Calculated properties

Ba2Sc2O5 on top of SiGe3
functional: dielectric-dependent PBE0
remark: a learned potential made the glass; this method failed its lab check
theoretical insulator bandgap E_g: 4.741 eV